Computed values

1. α-quartz silica (space group P3<sub>2</sub>21, no. 154), native O interstitial paired with a native O interstitial (O<sub>i</sub>–O<sub>i</sub>), charge +1, spin 1/2, about C2 symmetry, nucleus: O with 2 Si at 1.64 Å, 2.08 Å from the atom with the most spin, mean of 2 alike: PBEsol on HSE06 geometries (remark: the sign means little, as η is near 1) ¹⁷O quadrupolar coupling constant C<sub>Q</sub> -4.84 MHz
2. monoclinic hafnium oxide, Mo interstitial defect (Mo<sub>i</sub>), charge -1, spin 1/2, about C1 symmetry, nucleus: O with 3 Hf at 2.12 to 2.17 Å and 1 Mo at 2.14 Å, 2.14 Å from the atom with the most spin: r²SCAN on HSE06 geometries ¹⁷O quadrupolar coupling constant C<sub>Q</sub> 2.08 MHz, N↑ − N↓ in the atom's Voronoi cell 0.043 electrons